Calculated properties

DFT-r2SCAN run on Hf3Ge2 (hafnium germanide) (P4/mbm) finished: unit-cell parameter a = 7.117 Å, cell length c = 3.701 Å; vs lab value: a = 7.06, c = 3.72 Å (U3Si2 type)
PBEsol ΔSCF on r2SCAN geometries run on amorphous Al2O3 between Mo(110) electrodes, O atom (bonded to 3 Al at 1.76 to 1.82 Å; 4.9 Å into the amorphous Al2O3 from the electrode's outer plane) in a stack (remark: atoms' shifts narrowly missed their lab check; one small model of the interface; the stack has a lower, rebuilt form; the shift's zero is unsure by a few tenths of an eV) finished: O 1s core-electron binding energy shift (ΔCEBE), zeroed at the mean for amorphous Al2O3 lying 3 to 5.5 Å from the metal = 0.58 eV, O 1s BE shift excluding final-state screening, referenced to the mean line of the amorphous Al2O3 region 3 to 5.5 Å from the metal = 0.09 eV, O 1s final-state shift vs. the mean BE in a-Al2O3 at 3–5.5 Å from the metal = 0.49 eV
B3LYP-D4/C-PCM run on the second intermediate in the aqueous cleavage of the Si-O bond of Si(C3H7)(OH)2-OSiH3 (a cluster model of a low-k film or a silane's monolayer) by HF, 3 further explicit waters, etchant at 1 mol/L, associative path; at this point: adduct finished: Si–O distance to the leaving group = 2.008 Å, Si–F distance to the incoming group = 1.705 Å, angle subtended at the central atom by the added group and the leaving group = 173 °
r2SCAN ΔSCF on HSE06 geometries run on SiO2 on the polar planes of GaN, Ga atom (bonded to 4 N at 1.94 to 1.97 Å; 3.4 Å from the defect's centre; 3.9 Å into the GaN from the interface at the N face (000-1) of GaN) at interstitial H (charge +1; 5.2 Å into the GaN from the interface at the N face (000-1) of GaN) in a stack (remark: atoms' shifts narrowly missed their lab check; one small model of the interface) finished: Ga 2p core-level shift (CLS) from the mean binding energy inside the GaN in the absence of the defect = 0.42 eV
harmonic transition-state theory on r2SCAN+rVV10//rev-vdW-DF2 run on splitting of chemisorbed SiFI into adsorbed SiF and an iodine adatom on Si-terminated WSi2(112) with the tetragonal structure (remark: the same calculation in rev-vdW-DF2 missed its lab check on barriers; the saddle is mainly another motion than the bond's breaking) finished: log10 of the forward rate constant in s⁻¹ at 200 °C = 11.4, log10 of the forward rate constant in s⁻¹ at 300 °C = 11.6, log10 of the forward rate constant in s⁻¹ at 400 °C = 11.7
DFT-HSE06 run on H-decorated O vacancy near the interface of amorphous SiO2 on amorphous InGaZnO4 (interface model 2), 0.4 Å into the amorphous SiO2 from interface 1 (remark: one site in one model) finished: net spin polarization N↑ − N↓ in charge state -1 = 0.00 μ_B, minimum bond length at the H atom (H–Si bond), charge state -1 = 1.465 Å, IAO charge on the hydrogen atom (q = -1) = -0.22 e
r2SCAN+rVV10 run on wz-AlN:Ca,V with 16.7% Ca and 8.33% V as percentages of all cation sites, stress-free, one quasi-random Al36Ca8V4N48 cell, single domain finished: clamped-ion contribution to the piezoelectric constant e33 = -0.52 C/m2, internal-strain term of e33 = 2.00 C/m2, clamped-ion elastic modulus C33 = 397 GPa
optB86b-vdW run on a parallel bilayer of WS2 midway between AbA BcB and AbA CaC stacking, under a vertical pressure of 0.5 GPa, sites lettered from the bottom, anions in capitals (remark: not checked against measurements; sensitive to the choice of valence shells) finished: relative enthalpy ΔH with respect to AbA BcB stacking = 17.53 meV per unit cell, interlayer separation measured between the facing planes of atoms = 3.115 Å
harmonic free energies on optB88-vdW//rev-vdW-DF2 run on atomic H overlayer on the Si-Ti co-terminated (0001) face of Ti5Si3, 1.44 nm² cell (remark: not checked against measurements; rough, and ignores reactions) finished: equilibrium adlayer density at 200 °C in 10 Pa H2 = 4.2 per nm², equilibrium adlayer density at 300 °C in 10 Pa H2 = 4.2 per nm², equilibrium adlayer density at 400 °C in 10 Pa H2 = 2.1 per nm²
harmonic transition-state theory on rev-vdW-DF2 run on surface reaction SiH(ads) → H(ads) + Si(ads) on Ru(0001) (remark: this method missed its lab check on barriers) finished: log10 of the forward rate constant in s⁻¹ at 200 °C = 12.5, log10 of the forward rate constant in s⁻¹ at 300 °C = 12.6, log10 of the forward rate constant in s⁻¹ at 400 °C = 12.7, log₁₀(k_−1/s⁻¹), reverse step, per site with θ = 1 for each reacting adsorbate, T = 300 °C = 10.5
B3LYP-D4/C-PCM with no outer waters run on aqueous [Ta(C2H3O2)2(OH)3], distorted pentagonal bipyramidal, singlet, ligand bound by 4 carboxyl O; ligand, in any protonation state: acetate finished: highest normal-mode frequency (harmonic) = 3818 cm^-1
rev-vdW-DF2 run on tmeda adsorbed on Si-terminated CoSi2(111) precovered with 16.1 Si per nm², 1.12 nm² cell, tmeda: tetramethylethylenediamine finished: q_Bader(ads) = -0.07 e, Δφ on adsorption = -2.20 eV, top harmonic vibrational frequency of the adsorbed species = 3030 cm^-1
DFT-r2SCAN run on hexagonal La2O3, Zn_La defect, net spin 1 μB at charge 0 and 0 μB at charge -1 (remark: the same atoms are lower as another defect; the host also self-traps holes; such energies were too low in their lab check) finished: vertical photoionisation energy for hole release from charge state 0 = 0.93 eV
DFT-r2SCAN run on amorphous indium zinc oxide with an atomic In:Zn ratio of 2:1, O atom (bonded to 2 In and 1 Zn; 3.29 Å from the defect) at interstitial H (charge -1; as H on metal; nearest metals In at 1.9 Å, In at 2.1 Å, In at 3.6 Å, In at 3.7 Å and In at 3.8 Å) (remark: such values missed their lab check; a learned potential made the glass; usually not the lowest form at this charge) finished: C_Q (e²qQ/h) of ¹⁷O = 5.36 MHz, EFG asymmetry parameter η = 0.27
RPBE//r2SCAN+rVV10 run on clean (001) surface of anatase TiO2, etch step CF4(g) → CF3 (on 1 O and 1 Ti) + F (on 1 Ti) (CF4 breaking its C-F bond), 1.28 nm² cell (remark: not checked against measurements; a higher saddle may lie on the way; the saddle covers only a later part of the step; the saddle covers only part of the step) finished: reverse activation barrier, E_a,rev = 3.68 eV
DFT-r2SCAN run on Σ27 (115)[1-10] symmetric tilt grain boundary in fcc Al finished: nearest-neighbor Al-Al distance (shortest) = 2.68 Å
rev-vdW-DF2//r2SCAN+rVV10 run on clean cobalt (0001) surface, reaction [C4H9S]* + MoO2Cl2 → Cl* + [C4H9S]MoO2Cl at a full inhibitor layer of butanethiol (bound by BuSH → C4H9S* + ½ H2; 6.1 per nm²), 1.47 nm² cell (remark: not checked against measurements; the separated products may be too high) finished: reaction energy including product desorption, relative to the separated reactants = 1.39 eV
transition-state theory with Eckart tunneling on r2SCAN-D4//ωB97X-D3(BJ) run on the gas-phase silylation TiBr4 + Si2H6 → Ti(SiH3)Br3 + SiH3Br (remark: not checked against measurements) finished: log10 k_HPL at 100 °C (k in cm³/molecule/s) = -38.3, log10 k_HPL at 200 °C (k in cm³/molecule/s) = -33.2, log10 k_HPL at 300 °C (k in cm³/molecule/s) = -29.9, log10 k_HPL at 400 °C (k in cm³/molecule/s) = -27.5
DFT-r2SCAN run on low-density amorphous structure of InGaZnO4 at 5.53 grams per cubic centimetre, O atom (bonded to 3 Ga; 2.83 Å from the defect) at an O vacancy (charge 0; the missing O was bonded to 1 In, 1 Ga and 1 Zn; nearest metals Zn at 2.2 Å, In at 2.2 Å, Ga at 2.6 Å, Zn at 3.2 Å and Zn at 3.3 Å) (remark: such values missed their lab check; a learned potential made the glass; it may ionize in a larger cell; the sign means little, as η is near 1) finished: C_Q (e²qQ/h) of ¹⁷O = -3.56 MHz, EFG asymmetry parameter η = 0.90
rev-vdW-DF2 run on HfCl4 adsorbed on Mo(110), with half a layer of O in threefold hollows (2×1), coverage 0.89 per nm², reacted: split into HfCl3 (on Mo and O) and Cl (on Mo), 1 Hf-Cl bond opened (remark: not checked against measurements; other products may be lower) finished: ΔE_ads, reactive, from the gas phase (exothermic < 0) = -2.36 eV
rev-vdW-DF2 on r2SCAN+rVV10 geometries run on a-SiBCN (8 at.% H, Si28B24N54C8H10 supercell), one CO molecule, at one cell's bottleneck, in a ring of 3 Si, 4 B, 1 C and 6 N atoms, centred 1.56 Å from the nearest atom of the undisturbed glass, closest contact O to H 1.86 Å (remark: not checked against measurements; the glass is a bond-switching model; for the intact gas, which may also react with the glass) finished: permeation activation energy E_P (maximum along the most favorable pathway through the glass, measured from the free gas) = 1.83 eV, migration barrier from the lowest-energy site to the highest saddle point on the most favorable path through the glass = 2.26 eV
DFT (LDA) run on Gd-doped wurtzite AlN with Gd on 8.33% of cation sites, (0001) film at -1% biaxial strain, one quasi-random Al44Gd4N48 cell (remark: the same calculation in HSE06 missed its lab check; 4f levels left out) finished: theoretical E_g (counting any defect levels) = 3.66 eV
PBEsol on HSE06 geometries run on BN (F-43m), C_N defect, charge 0, spin 1/2, about C3v symmetry, nucleus: C with 4 B at 1.56 to 1.74 Å, part of the defect and with the most spin finished: A_iso(¹³C) = 13.5 MHz, anisotropic ¹³C HFC A_aniso (A∥ = A_iso + 2A_aniso) = 31.8 MHz, integrated spin magnetization in the atom's Voronoi volume = 0.278 electrons
PW6B95-D3(BJ)//ωB97X-D3(BJ) (ωB97X-V for some structures) run on product complex (PC) of MoCl5(g) + Si(NH2)3(g) → MoCl4(g) + SiCl(NH2)3(g), triplet; second reactant: a molecular model of a K centre, which is a threefold Si with an unpaired electron; surface modeled: silicon nitride (remark: not checked against measurements) finished: relative enthalpy at 298 K (vs. separated reactants) = -438.5 kJ mol⁻¹